Computed values

We ran DFT-r2SCAN on TlNa2CsCl4 in P2/m and found that its average distance from the Na site to its 6 nearest neighbors is 2.888 Å.
When CuMgNaSe2 in P2/c is calculated with DFT-r2SCAN, the average distance from the Na site to its 6 nearest neighbors is 3.142 Å.